Formula & Symmetry & System & Functional & Remark & Result \\
\hline
InGaZnO$_4$ in a low-density amorphous state at 5.53 g/cm³ & - & Zn atom (bonded to 4 O at 1.89 to 2.08 Å), defect-free quenched configuration #7 & LAK on r²SCAN geometries & such values missed their lab check; a learned potential made the glass & QCC C_Q for Zn-67 22.1 MHz \\
the gas-phase dissociation RhCp(N2) → Rh(N2) + Cp & - & - & ωB97M-V//ωB97X-D3(BJ) & not checked against measurements; a ground state's spin is unsure & 0 K bond dissociation energy 2.97 eV \\
W at the coincidence interface of Ru(0001) with Ti-terminated TiN(111) & - & substituting on the most compressed Ru site, one solute atom per 1.01 nm², matched at 16:13 surface cells, rotated by 13.9°, TiN strained by 0.3% and 0.3% & DFT (r2SCAN) & not checked against measurements; an idealized interface, with no sites tried inside the TiN & impurity segregation energy with respect to the substitutional position in bulk Ru (negative = attractive) 0.06 eV \\
Pt(MeCp)Me3 adsorbed on a free monolayer of MoS2, with one top S in 16 missing & - & coverage 0.72 per nm², intact & r²SCAN+rVV10 & a bond of the surface opens & shortest nonbonded distance from H of the adsorbed species to S of the substrate surface 2.79 angstrom; largest C-C bond length change upon adsorption 0.016 angstrom \\
tungstenite (WS$_2$) & P6$_3$/mmc & Ge$_{W}$ defect & r²SCAN+rVV10 & this charge state isn't settled & distance between Ge and its nearest neighbor S in the 0 charge state 2.41 angstrom; off-center displacement of Ge (charge state 0) 0.03 angstrom \\
O$_3$ on an otherwise clean Cu(111) surface & - & undissociated, 1.14 molecules/nm² & vdW-DF2 & the same calculation in r2SCAN+rVV10 missed its lab check; at best metastable, as a reacted form is lower in r2SCAN+rVV10 & adsorption energy, negative when adsorption is favourable -2.46 eV \\
amorphous SiO$_2$ surface with 4.1 OH groups per nm² & - & band of the C-H stretch of CH2 bonded to C and N (the lower in wavenumber of 2 such; one mode per cell) at the reacting site after the step O-H* + O-Hf(NEtMe)3* → (O)2Hf(NEtMe)2* + HNEtMe (earlier: Hf(NEtMe)4 binds at O-H and loses NEtMe as HNEtMe), cell area 1.5 nm² & rev-vdW-DF2 & one small patch, and a learned potential made the glass; the product may have lower forms & average length of the stretching bonds 1.110 angstrom \\
OH-terminated 4H-SiC(0001) (one OH per surface Si atom) & - & band of the rock of CH3 bonded to Si (mixed with the Si-O stretch of OH bonded to Si; the highest in wavenumber of 3 such; 4 modes per cell) at the reacting site after the step O-H* + SiMe3(NMe2) → O-SiMe3* + HNMe2, cell area 1.0 nm² & r²SCAN+rVV10 & an idealized termination; the product may have lower forms & intensity-weighted centroid of the harmonic frequencies 858 1/cm \\
the gas-phase dissociation InH2(NEt2)⁺ → InH(NEt2)⁺ + H & - & - & ωB97M-V//ωB97X-D3(BJ) & not checked against measurements & energy of dissociation at 0 K 1.93 eV \\
N–Se pair (neutral atoms, isolated) & - & lowest state identified, atoms colliding head-on, vs. initial relative kinetic energy & scalar-relativistic LDA & not checked against measurements & minimum approach distance at an energy of 1 eV 1.271 angstrom; minimum approach distance at an energy of 3 eV 1.235 angstrom; minimum approach distance at an energy of 10 eV 1.147 angstrom; minimum approach distance at an energy of 30 eV 1.010 angstrom; minimum approach distance at an energy of 100 eV 0.806 angstrom; minimum approach distance at an energy of 300 eV 0.589 angstrom \\
the reaction H2* → 2 H* on Ru(0001) precovered with 1.3 PhEt per nm² & - & 1.59 nm² cell, PhEt: ethylbenzene & rev-vdW-DF2 & this method missed its lab check on clean surfaces' barriers & forward barrier E$_a$,fwd, referenced to the adsorbed reactant 0.07 eV; reverse activation energy relative to the separately adsorbed products 0.76 eV; TS energy vs. gas-phase reactant -0.42 eV \\
Mo(110) surface with a 1/2 ML (2×1) oxygen overlayer in threefold sites & - & C atom (in CH3O; bonded to 3 H and O) of reacted SiMe3(OMe) (split into C3H9Si (on O) and CH3O (on Mo)), at a coverage of 0.89/nm² & PBEsol ΔSCF on r²SCAN+rVV10 geometries & not checked against measurements; other products may be lower & core-level C 1s binding-energy shift (relative to C bonded to 3 H and O in gaseous SiMe3(OMe), after adding the adsorbate-free surface's work function) -0.82 eV \\
Si–O bond cleavage in SiF$_3$-OSi(OH)$_2$F (a cluster model of SiO$_2$) by HF together with H$_3$O⁺ in aqueous solution & - & 1 M pre-complexed etchant, +3 explicit H2O, associative route & ωB97M-V/SMD//B3LYP-D4 & this method missed its lab check & activation free energy at 25 °C (largest rise from the reactants or any earlier minimum) 41.1 kJ/mol; log10 of the pseudo-first-order Eyring rate constant per bond in s⁻¹ at 25 °C and 1 mol/L preassociated etchant 5.6 \\
ferroelectric LiTaO$_3$ & R3c & Ti$_{i}$ defect & G0W0@r²SCAN + r²SCAN relaxation energies & a lower state may be missing; the guest may have taken a host atom's site; less sure for a partly filled d or f shell; a charge may not be stable; the host's gap is unsure; not converged with the cell's size; not checked against measurements & charge-state transition level (3+/2+) referenced to the VBM 4.74 eV; charge-state transition level (2+/+) referenced to the VBM 5.05 eV \\
a-AlN & - & reaction Al-N + H2 → Al-H + H-N of one molecule with one Al-N bond, one typical site: 1.9 Å bond, attacked Al with 4 N neighbors, leaving N with 4 Al neighbors, angles to the bond 112°, 116° and 121° & transition-state theory on r²SCAN+rVV10 & not checked against measurements; a learned potential made the glass; may be several orders of magnitude too high; the search is unsure in glasses with a metal; the attacked bond doesn't fully break; no tunnelling or back reaction & log₁₀ k (k in s⁻¹, from the reactant complex, 25 °C) -6.2; log10 per-bond rate (s⁻¹, equilibrated with 1 bar of gas, 25 °C) -34.4 \\
a-In-Ga-O (cation ratio In:Ga = 1:5) & - & O atom (bonded to 3 Ga at 1.84 to 2.03 Å), defect-free quenched configuration #1 & LAK on r²SCAN geometries & such values missed their lab check; a learned potential made the glass & C_Q (e²qQ/h) of ¹⁷O 3.29 MHz \\